When an SnS-type monolayer of SnTe (at -2% strain along the zigzag axis with the other axis held, relaxed from a polar start) is calculated with r2SCAN+rVV10 (remark: not checked against measurements), the d_min(Sn–Te) for Sn with CN = 5 is 2.90 angstrom and the longest Sn–Te bond length (5-fold coordinated Sn) is 3.34 angstrom.

We ran HSE06 (relaxed in HSE06) on interstitial oxygen in amorphous indium gallium oxide (In:Ga = 1:5) (at a site where it rests at charge 0 as a peroxide ion, with O bonded to Ga at 1.89 Å, In at 2.19 Å, and O bonded to Ga at 1.92 Å, Ga at 1.99 Å) (remark: a learned potential made the glass; not checked against measurements, and a related check on crystals missed; one site in one model) and found that its charge-state transition level (0/−2) referenced to the VBM is 1.67 eV.

We ran HSE06 on a Si dangling bond (backed by two Si and one Ge, a centre of the Pb family) near the interface of SiO2 on Si0.75Ge0.25(001) strained to the silicon lattice (0.9 Å into the Si0.75Ge0.25 from interface 1, total charge 0, reaction: Si• + NH3 → Si-NH2 + H) (remark: one path at one site in one model; the bonds that change differ from those named; the released atom ends up bonded, not free; may include a change elsewhere in the stack; the products have a lower arrangement; not checked against measurements) and found that its EFS − E(DB⁰) − E(NH3, gas) is 0.27 eV.

When Rh adatom (single) on Rh(111), top layer Rh_3Bi in composition is calculated with PBEsol (remark: the added element's arrangement is assumed), the adatom–Rh bond length (shortest) at the most stable site is 2.51 angstrom, the height above the topmost atom of the clean surface at the most stable adsorption site is 1.24 angstrom, the atoms-in-molecules (AIM) charge at the lowest-energy site is -0.15 e and the unsigned Hirshfeld spin moment of the adatom in its ground-state adsorption site is 0.00 μB.

When the point defect Pd_Si in Si (in its lowest form at each charge) is calculated with DD-r2SCAN, the charge-state transition level (+2/+1) referenced to the VBM is 0.06 eV, the pressure coefficient of ε(+2/+1) − EV is -5 meV/GPa and the pressure coefficient of the energy separation from the (+2/+1) level up to the CBM is -12 meV/GPa. In the lab, Si (Fd-3m) shows a defect level above the valence band of 0.14 eV (single crystal, for Pd, double donor, substitutional).

We ran PBE0-D3(BJ) on the gas-phase reaction GaH2Cl → GaH2 + Cl and found that its interatomic distance from gallium to the chlorine atom of the leaving ligand in the reactant is 2.142 angstrom, its total Wiberg-Mayer bond order to the leaving ligand is 1.00, its relaxed force constant of the dissociating bond is 233 N/m, its Σq_Bader over the atoms of the leaving ligand, reactant state is -0.61 e and its electronic dissociation energy to frozen fragments is 455 kJ/mol.

We ran scalar-relativistic r2SCAN on the Cs + La system (two neutral atoms in free space) (lowest electronic state found, spin-unrestricted) and found that its total spin squared ⟨S²⟩ at an interatomic distance of 0.8 Å is 6.04, its total spin squared ⟨S²⟩ at an interatomic distance of 0.9 Å is 2.01, its total spin squared ⟨S²⟩ at an interatomic distance of 1 Å is 2.01, its total spin squared ⟨S²⟩ at an interatomic distance of 1.1 Å is 2.01, its total spin squared ⟨S²⟩ at an interatomic distance of 1.2 Å is 2.00 and its total spin squared ⟨S²⟩ at an interatomic distance of 1.3 Å is 6.01.

We ran rev-vdW-DF2 on W(CH3)_ads → W_ads + CH3_ads on tungsten (110) (remark: this method missed its lab check) and found that its activation energy from the adsorbed reactant is 0.30 eV.

When an O atom (bonded to 3 In; 3.84 Å from the defect) at interstitial H (charge +1; as a hydroxyl; nearest metals Ga at 2.6 Å, In at 2.8 Å, Ga at 2.9 Å, Zn at 3.0 Å and Zn at 3.4 Å) in low-density a-InGaZnO4 (ρ = 4.75 g/cm³) is calculated with r2SCAN (remark: such values missed their lab check; a learned potential made the glass), the ¹⁷O quadrupole coupling constant (C_Q) is 5.45 MHz and the EFG asymmetry parameter η is 0.46.

We ran transition-state theory on r2SCAN+rVV10 on the reaction [C5H7O2]* + Mo(NMe2)4 → NMe2* + [C5H7O2]Mo(NMe2)3* (Mo(NMe2)4 = tetrakis(dimethylamido)molybdenum) at a full inhibitor layer of acetylacetone (enol) (bound by Hacac → C5H7O2* + ½ H2; 3.3 per nm²), less one molecule per cell, on pristine Mo(110) (1.54 nm² cell, gas at 10 Pa) (remark: not checked against measurements; an unconfirmed saddle; the product can fall back, so it assumes a further step that takes 1 s; the reference layer relaxed to a lower form; with estimated vibrations) and found that its log₁₀ of the net reaction rate per surface site (s⁻¹) at 150 °C, side reactions ignored is -34.5, its log₁₀ of the net reaction rate per surface site (s⁻¹) at 250 °C, side reactions ignored is -31.2 and its log₁₀ of the net reaction rate per surface site (s⁻¹) at 350 °C, side reactions ignored is -29.0.

When the H_i-Ge_Al complex in sapphire (Al2O3) (charge -1, C3 symmetry, local vibrational mode: the highest of 2, mainly a stretch of Ge-H) is calculated with r2SCAN (remark: rough, as the stretch pulls hard on its neighbours), the harmonic wavenumber is 2570 cm⁻¹ and the harmonic LVM frequency ω after D-for-H substitution at the defect is 1829 cm⁻¹.

When gaseous ZnCl2(NMe3) (name: dichloro(trimethylamine)zinc) is calculated with binary-encounter-Bethe (BEB) theory on Hartree-Fock orbitals with an ωB97M-V threshold (remark: not checked against measurements), the total electron-impact ionization cross section at 100 eV is 18.7 Å², the total electron-impact ionization cross section at 200 eV is 15.1 Å², the total electron-impact ionization cross section at 500 eV is 9.12 Å² and the total electron-impact ionization cross section at 1000 eV is 5.63 Å².

When the band of the O-H stretch of OH bonded to Si (2 modes per cell) at the reacting site before the step O-H* + GaMe3 → O-GaMe2* + CH4 on SiO2(101) (α-cristobalite, 4.9 single silanols/nm²) (1.6 nm² cell) is calculated with r2SCAN+rVV10 (remark: such values missed their lab check in r2SCAN+rVV10), the intensity-weighted average harmonic wavenumber is 3773 cm⁻¹, the anharmonic vibrational frequency in the Morse approximation is 3582 cm⁻¹ and the harmonic band position after H → D exchange is 2747 cm⁻¹.

When a supported Ta_4 cluster on bare GaN(10-10) (unreacted with the surface) is calculated with HSE06+D3(BJ)//r2SCAN+rVV10 (remark: the same calculation in r2SCAN+rVV10 missed its lab check; rests on an intact structure that is metastable against reacting with the surface; the flat form isn't level), the energy of the heaped or upright form less the flat-lying form is 2.16 eV.

We ran r2SCAN+rVV10 on polar orthorhombic (Pca21) HfO2 with Y on 12.5% of the cation sites, Ce on 6.25% of the cation sites and compensating vacancies on 3.12% of the O sites (stress-free, one quasi-random Hf26Y4Ce2O62 cell, single domain, axis 1 the long one and 3 along the polarization as counted from fluorite) (remark: the polar phase is strongly distorted) and found that its frozen-ion piezoelectric stress coefficient e33 is 0.38 C/m2, its e33 (internal-strain contribution) is -0.88 C/m2 and its C33 at fixed internal atomic coordinates is 443 GPa.

When the gas-phase reaction MgCpBr → MgCp + Br is calculated with ωB97M(2)//PBE0-D3(BJ) (remark: not checked against measurements), the DH_298 (bond dissociation enthalpy) is 406.0 kJ/mol.

When the bimolecular gas-phase exchange SiF4 + BH3 → SiHF3 + BH2F is calculated with transition-state theory with Eckart tunneling on ωB97M-V//ωB97X-D3(BJ) (remark: not checked against measurements), the log10 of the high-pressure-limit rate constant (cm³ molecule⁻¹ s⁻¹) at 100 °C is -21.5, the log10 of the high-pressure-limit rate constant (cm³ molecule⁻¹ s⁻¹) at 200 °C is -19.6, the log10 of the high-pressure-limit rate constant (cm³ molecule⁻¹ s⁻¹) at 300 °C is -18.4 and the log10 of the high-pressure-limit rate constant (cm³ molecule⁻¹ s⁻¹) at 400 °C is -17.5.

When a surface O atom (bonded to 2 H and Hf; donating 2 H bonds to O; 1.2 Å below the adsorbate-free surface's top heavy atom) beside reacted CF3COOH (split into C2F3O2 (on Hf) and H (on O)) on amorphous HfO2 with 6.7 OH groups/nm² (coverage 0.84 per nm²) is calculated with PBEsol ΔSCF on r2SCAN+rVV10 geometries (remark: its lab check passed, but had no case like this; one small patch, and a learned potential made the glass; other products may be lower), the EB(O 1s) (adsorbate-free surface E_vac = 0, calibrated to one experimental line) is 538.17 eV and the binding energy offset of the oxygen 1s photoemission peak from the substrate's own peak is 3.66 eV.

We ran r2SCAN+rVV10 on rescaled rev-vdW-DF2 geometries on a single fluorine atom substituted into the ruthenium lattice 2.1 Å beneath the (0001) face (remark: the same calculation in rev-vdW-DF2 missed its lab check on pure metals) and found that its E_f(F_Ru) vs. HF(g) − 0.5 H2(g) and solid Ru is 4.34 eV and its E_seg (vs. equivalent site 4.2 Å deep, negative when this site is preferred) is 0.03 eV.

When substitutional Se on the P sublattice at an anti-phase boundary on (110) in GaP in #216 (after sliding sideways from the ideal structure, charge +1, relative to its site in the bulk) is calculated with r2SCAN (VASP) (remark: not checked against measurements), the E_seg (1.0 Å from the fault midplane, coordinated by 1 P + 3 Ga) is 0.528 eV, the segregation energy at a site with 4 gallium neighbours, 2.9 Å from the fault centre is -0.008 eV, the segregation energy at a site with 4 gallium neighbours, 4.8 Å from the fault centre is 0.002 eV and the segregation energy at a site with 4 gallium neighbours, 6.8 Å from the fault centre is 0.008 eV.

We ran HSE06 on r2SCAN geometries on a Ga atom (bonded to 4 O at 1.84 to 1.90 Å) in amorphous indium gallium zinc oxide with an atomic ratio of In:Ga:Zn = 1:1:4 (defect-free, quenched sample 1) (remark: such values missed their lab check; a learned potential made the glass) and found that its ⁷¹Ga QCC (C_Q) is 33.9 MHz.

We ran HSE06 on r2SCAN geometries on an O atom (bonded to 2 In, 1 Ga and 1 Zn at 1.88 to 2.49 Å) in amorphous In-Ga-Zn oxide (In:Ga:Zn = 1:2:1) (defect-free, quenched sample 2) (remark: such values missed their lab check; a learned potential made the glass) and found that its ¹⁷O quadrupole coupling constant (C_Q) is -3.99 MHz.

When a free-standing (010) film of 6 cation layers cut from non-polar orthorhombic (Pbcn) Hf0.5Zr0.5O2 (indexed on a 4.9 × 5.7 × 5.2 Å cell, Hf and Zr in alternate planes, with 1 H2O taken up on each face per 26 Å² cell) is calculated with r2SCAN+rVV10 (remark: not checked against measurements; it may have no barrier to the lower form; sensitive to the arrangement of H; only metastable), the average M–O_2c bond length at the higher-vacuum-level surface is 1.97 angstrom, the mean Bader charge on O atoms coordinated to 2 cations on the higher-vacuum-level face is -1.25 e, the average M–O_3c bond length at the higher-vacuum-level surface is 2.11 angstrom, the mean Bader charge on O atoms coordinated to 3 cations on the higher-vacuum-level face is -1.34 e, the average bond length of OH bonded to 1 cation on the surface with the higher vacuum level is 2.04 angstrom and the average OH Bader charge on the termination with the higher vacuum level (species bound to 1 cation) is -0.66 e.

We ran r2SCAN-D4//PBE0-D3(BJ) on the gas-phase reaction CH2C(OH)CHCO → CH2CCCO + H2O (remark: not checked against measurements) and found that its molar enthalpy of reaction at 298 K is 124.6 kJ/mol.

We ran r2SCAN+rVV10 on Gd in place of Hf at the 180° domain wall on (100) in polar orthorhombic (Pca21) Hf0.5Zr0.5O2 (with the tetragonal pattern reversed and the polar layers in register, cations ordered in planes that alternate along c, charge -1, defect at (0, 0, 0) of the non-polar parent's cell, one defect per 51 Å² of wall, wall moving with oxygen crossing the cation plane) (remark: not checked against measurements; uncorrected for its images' field, which can attract the wall) and found that its domain-wall step barrier through the defect, easier direction is 0.008 eV, its barrier to the wall stepping through the defect in the less favourable direction is 0.198 eV, its overall activation energy for the domain wall to cross the defect, easier direction is 0.322 eV and its ΔE_barrier for the DW to pass the defect, overall, harder direction is 0.336 eV.

We ran ωB97M-V//r2SCAN+rVV10 on the reaction Zr* + 4 F* + HNMe2(g) → ZrF3(NMe2)(g) + HF(g) at the added Zr atom (originally bonded to 6 F) on β-ZrF4(100) bearing one additional ZrF4 unit (1.54 nm² cell) (remark: r2SCAN+rVV10 missed its lab check on which materials etch) and found that its overall reaction energy, normalised to the number of atoms removed is 3.19 eV.

We ran HSE06+rVV10 on r2SCAN+rVV10 geometries on one Ag atom on free-standing graphene with a trivacancy (remark: the same calculation in r2SCAN+rVV10 missed its lab check) and found that its binding energy at the global-minimum site with respect to the free atom, positive if bound is 3.24 eV, its energy at the top of the pass-through barrier, relative to the atom far from the sheet is -2.11 eV, its most favorable site energy, adatom on the perfect sheet as reference is -3.07 eV and its energy at the through-sheet saddle point with respect to an adatom on the defect-free sheet is -1.94 eV.

When Si2Cl6-adsorbed hydroxylated bixbyite Y2O3 (111) surface, 3.1 bridging OH groups/nm² (coverage 0.52 per nm², reacted: split into Si2Cl5 (on O and Y) and Cl (on Y), 1 Si-Cl bond opened) is calculated with HSE06-D3//r2SCAN+rVV10 (remark: not checked against measurements; other products may be lower), the energy change on reactive adsorption of the gas-phase molecule (negative if exothermic) is -5.63 eV.

When the Ge–H bond-breaking reaction between NH3 and the GeH(GeH3)2–H cluster model of Ge in water (3 further explicit waters, etchant at 1 mol/L, direct path with no adduct) is calculated with r2SCAN-D4/SMD//B3LYP-D4 (remark: this method missed its lab check; ωB97M-V's barriers for Ge and SiGe are far above those from measured etch rates), the activation free energy at 25 °C (largest rise from the reactants or any earlier minimum) is 172.4 kJ/mol and the log10 of the Eyring rate constant per bond (s⁻¹) at 25 °C and 1 M etchant is -17.4.

When the point defect V_Ge in argutite (GeO2) (charge -2, spin 1, about Ci symmetry, nucleus: Ge with 6 O at 1.77 to 1.95 Å, 3.5 Å from the atom with the most spin, mean of 2 alike) is calculated with PBEsol on HSE06 geometries (remark: the isotropic part lacks core polarization), the isotropic ⁷³Ge hyperfine constant is 1.41 MHz and the ⁷³Ge anisotropic hf coupling A_aniso (A∥ = A_iso + 2A_aniso) is -0.02 MHz.

We ran HSE06+rVV10 on r2SCAN+rVV10 geometries on isolated Y atom on defective free-standing ML 1T-PtSe2 (one V_Se, upper Se sublayer) (where it lands from above, in a periodic sheet of 47 atoms) and found that its highest occupied molecular orbital (HOMO) energy with respect to the vacuum on the atom's side of the sheet is -5.34 eV and its E_LUMO − E_vac (atom side) is -4.98 eV.

When the (110)-oriented bcc Mo/Os2Al3-type Ru2Al3 heterojunction (listed from the bottom up, matched at 13:3 surface cells, strained by up to 2.3%, each crystal's close-packed rows turned from the last one's by 1°) is calculated with r2SCAN (remark: this method missed its lab check; an idealized interface), the work of adhesion between the lower Mo and the upper Ru2Al3 is 4.16 J/m².